Simulation summary

crystal	symmetry	method	result
LaZn5	Cmmm, #65	r2SCAN meta-GGA	unscreened plasma energy of free electrons 4.97 eV; least unscreened plasma energy over polarisations 4.63 eV; lowest plasmon 12.42 eV; plasmonic quality −ε1/ε2 at 633 nm 0.61; sunlight absorbed by an opaque piece 28 %; daylight through a 10 nm film 17 %
SrY5Ag6	Cmmm, #65	r2SCAN meta-GGA	unscreened plasma energy of free electrons 4.29 eV; least unscreened plasma energy over polarisations 4.11 eV; lowest plasmon 11.15 eV; plasmonic quality −ε1/ε2 at 633 nm 0.73; sunlight absorbed by an opaque piece 38 %; daylight through a 10 nm film 56 %
CaMgNiGe2	I-4m2, #119	r2SCAN meta-GGA	unscreened plasma energy of free electrons 4.05 eV; least unscreened plasma energy over polarisations 3.73 eV; lowest plasmon 14.66 eV; sunlight absorbed by an opaque piece 49 %; daylight through a 10 nm film 29 %; width of hyperbolic range 0.00 eV
Ti2MoSn	P4/mmm, #123	r2SCAN meta-GGA	unscreened plasma energy of free electrons 3.40 eV; least unscreened plasma energy over polarisations 3.24 eV; lowest plasmon 17.77 eV; sunlight absorbed by an opaque piece 43 %; daylight through a 10 nm film 17 %; width of hyperbolic range 0.00 eV
HfPdAg	I4mm	r2SCAN meta-GGA	unscreened plasma energy of free electrons 4.38 eV; least unscreened plasma energy over polarisations 3.93 eV; lowest plasmon 11.41 eV; interband onset 0.45 eV; sunlight absorbed by an opaque piece 54 %; daylight through a 10 nm film 27 %
Sc6Ga2CN	Fm-3m	r2SCAN meta-GGA	unscreened plasma energy of free electrons 2.37 eV; lowest plasmon 0.51 eV; interband onset 0.81 eV; width of clear window above plasmon 0.30 eV; sunlight absorbed by an opaque piece 53 %; daylight through a 10 nm film 23 %
CaMgPdGe2	I-4m2, #119	r2SCAN meta-GGA	unscreened plasma energy of free electrons 4.41 eV; least unscreened plasma energy over polarisations 4.09 eV; lowest plasmon 14.42 eV; sunlight absorbed by an opaque piece 48 %; daylight through a 10 nm film 33 %; width of hyperbolic range 0.00 eV
Mn4AlGeC2	P-6m2	r2SCAN meta-GGA	unscreened plasma energy of free electrons 2.84 eV; least unscreened plasma energy over polarisations 2.25 eV; lowest plasmon 13.61 eV; sunlight absorbed by an opaque piece 46 %; daylight through a 10 nm film 20 %; width of hyperbolic range 0.00 eV
ScNbCo2	P4/mmm, #123	r2SCAN meta-GGA	unscreened plasma energy of free electrons 3.64 eV; least unscreened plasma energy over polarisations 2.81 eV; lowest plasmon 14.56 eV; sunlight absorbed by an opaque piece 48 %; daylight through a 10 nm film 19 %; width of hyperbolic range 0.00 eV
Y2Au	Pnma, #62	r2SCAN meta-GGA	unscreened plasma energy of free electrons 2.36 eV; least unscreened plasma energy over polarisations 2.13 eV; lowest plasmon 12.73 eV; plasmonic quality −ε1/ε2 at 633 nm 0.07; sunlight absorbed by an opaque piece 49 %; daylight through a 10 nm film 30 %
CaPdAl	P-62m, #189	r2SCAN meta-GGA	unscreened plasma energy of free electrons 4.44 eV; least unscreened plasma energy over polarisations 3.49 eV; lowest plasmon 12.61 eV; plasmonic quality −ε1/ε2 at 633 nm 0.88; sunlight absorbed by an opaque piece 35 %; daylight through a 10 nm film 42 %
Pd8ZnAl2	C2/m, #12	r2SCAN meta-GGA	unscreened plasma energy of free electrons 5.07 eV; least unscreened plasma energy over polarisations 4.52 eV; plasmonic quality −ε1/ε2 at 633 nm 0.44; sunlight absorbed by an opaque piece 35 %; daylight through a 10 nm film 27 %; width of hyperbolic range 0.00 eV
Mg8Pd2Cu	C2/m, #12	r2SCAN meta-GGA	unscreened plasma energy of free electrons 6.33 eV; least unscreened plasma energy over polarisations 5.63 eV; lowest plasmon 11.23 eV; plasmonic quality −ε1/ε2 at 633 nm 1.5; sunlight absorbed by an opaque piece 20 %; daylight through a 10 nm film 30 %
CaZnAl	Pnma, #62	r2SCAN meta-GGA	unscreened plasma energy of free electrons 3.87 eV; least unscreened plasma energy over polarisations 3.09 eV; lowest plasmon 12.42 eV; plasmonic quality −ε1/ε2 at 633 nm 0.13; sunlight absorbed by an opaque piece 39 %; daylight through a 10 nm film 20 %
TaMo10	C2/m, #12	r2SCAN meta-GGA	unscreened plasma energy of free electrons 6.99 eV; least unscreened plasma energy over polarisations 6.75 eV; lowest plasmon 11.12 eV; plasmonic quality −ε1/ε2 at 633 nm 0.03; sunlight absorbed by an opaque piece 34 %; daylight through a 10 nm film 14 %
Ni9AlSb2	P4/mmm, #123	r2SCAN meta-GGA	unscreened plasma energy of free electrons 2.43 eV; least unscreened plasma energy over polarisations 1.94 eV; lowest plasmon 17.52 eV; plasmonic quality −ε1/ε2 at 633 nm 0.55; sunlight absorbed by an opaque piece 37 %; daylight through a 10 nm film 24 %
Sr2Ag7Al3	P2/m	r2SCAN meta-GGA	unscreened plasma energy of free electrons 5.48 eV; least unscreened plasma energy over polarisations 4.29 eV; lowest plasmon 8.78 eV; plasmonic quality −ε1/ε2 at 633 nm 1.3; sunlight absorbed by an opaque piece 28 %; daylight through a 10 nm film 45 %
Pd3CuAl2	P4/mmm	r2SCAN meta-GGA	unscreened plasma energy of free electrons 6.90 eV; least unscreened plasma energy over polarisations 6.67 eV; lowest plasmon 16.39 eV; plasmonic quality −ε1/ε2 at 633 nm 0.98; sunlight absorbed by an opaque piece 31 %; daylight through a 10 nm film 41 %
YIrPdGe2	I-4m2, #119	r2SCAN meta-GGA	unscreened plasma energy of free electrons 3.60 eV; least unscreened plasma energy over polarisations 3.30 eV; lowest plasmon 15.34 eV; sunlight absorbed by an opaque piece 44 %; daylight through a 10 nm film 31 %; width of hyperbolic range 0.00 eV
Y5GeS4	I4/m, #87	r2SCAN meta-GGA	unscreened plasma energy of free electrons 4.99 eV; least unscreened plasma energy over polarisations 4.81 eV; lowest plasmon 1.80 eV; width of clear window above plasmon 0.00 eV; sunlight absorbed by an opaque piece 46 %; daylight through a 10 nm film 62 %
TiTaSi	Fddd, #70	r2SCAN meta-GGA	unscreened plasma energy of free electrons 3.23 eV; least unscreened plasma energy over polarisations 2.11 eV; lowest plasmon 20.29 eV; sunlight absorbed by an opaque piece 45 %; daylight through a 10 nm film 20 %; width of hyperbolic range 0.00 eV
Ru6ZnSi5	Immm, #71	r2SCAN meta-GGA	unscreened plasma energy of free electrons 6.01 eV; least unscreened plasma energy over polarisations 5.67 eV; lowest plasmon 23.73 eV; sunlight absorbed by an opaque piece 46 %; daylight through a 10 nm film 38 %; width of hyperbolic range 0.00 eV
RhIrIn2	Pmmm	r2SCAN meta-GGA	unscreened plasma energy of free electrons 5.37 eV; least unscreened plasma energy over polarisations 4.29 eV; lowest plasmon 14.78 eV; sunlight absorbed by an opaque piece 44 %; daylight through a 10 nm film 31 %; width of hyperbolic range 0.00 eV
Y2Sn3Sb	I41/amd, #141	r2SCAN meta-GGA	unscreened plasma energy of free electrons 3.54 eV; least unscreened plasma energy over polarisations 2.60 eV; lowest plasmon 14.29 eV; plasmonic quality −ε1/ε2 at 633 nm 0.15; sunlight absorbed by an opaque piece 40 %; daylight through a 10 nm film 27 %
Y3Mg2C	Cmmm, #65	r2SCAN meta-GGA	unscreened plasma energy of free electrons 2.33 eV; least unscreened plasma energy over polarisations 1.48 eV; lowest plasmon 12.64 eV; plasmonic quality −ε1/ε2 at 633 nm 0.28; sunlight absorbed by an opaque piece 46 %; daylight through a 10 nm film 38 %
LaIr2Si	Cmcm, #63	r2SCAN meta-GGA	unscreened plasma energy of free electrons 2.87 eV; least unscreened plasma energy over polarisations 2.25 eV; lowest plasmon 15.52 eV; sunlight absorbed by an opaque piece 47 %; daylight through a 10 nm film 21 %; width of hyperbolic range 0.00 eV
TaGe	Immm, #71	r2SCAN meta-GGA	unscreened plasma energy of free electrons 2.68 eV; least unscreened plasma energy over polarisations 2.45 eV; lowest plasmon 19.35 eV; sunlight absorbed by an opaque piece 48 %; daylight through a 10 nm film 24 %; width of hyperbolic range 0.00 eV
SrAu6Si	R-3m	r2SCAN meta-GGA	unscreened plasma energy of free electrons 4.94 eV; least unscreened plasma energy over polarisations 3.82 eV; plasmonic quality −ε1/ε2 at 633 nm 0.20; sunlight absorbed by an opaque piece 38 %; daylight through a 10 nm film 22 %; width of hyperbolic range 0.00 eV
Ca2NiCu3Sn4	P-4m2	r2SCAN meta-GGA	unscreened plasma energy of free electrons 5.37 eV; least unscreened plasma energy over polarisations 3.52 eV; lowest plasmon 12.98 eV; plasmonic quality −ε1/ε2 at 633 nm 0.73; sunlight absorbed by an opaque piece 36 %; daylight through a 10 nm film 41 %
Mn4AlSiC2	P-6m2, #187	r2SCAN meta-GGA	unscreened plasma energy of free electrons 2.87 eV; least unscreened plasma energy over polarisations 2.24 eV; lowest plasmon 13.75 eV; sunlight absorbed by an opaque piece 47 %; daylight through a 10 nm film 20 %; width of hyperbolic range 0.00 eV
Ba4Ag3Sn	Pmm2, #25	r2SCAN meta-GGA	unscreened plasma energy of free electrons 2.27 eV; least unscreened plasma energy over polarisations 1.38 eV; lowest plasmon 7.89 eV; plasmonic quality −ε1/ε2 at 633 nm 0.34; sunlight absorbed by an opaque piece 49 %; daylight through a 10 nm film 45 %
Ag5In2Ga2	C2/m	r2SCAN meta-GGA	unscreened plasma energy of free electrons 6.59 eV; least unscreened plasma energy over polarisations 6.16 eV; lowest plasmon 10.13 eV; plasmonic quality −ε1/ε2 at 633 nm 0.73; sunlight absorbed by an opaque piece 24 %; daylight through a 10 nm film 18 %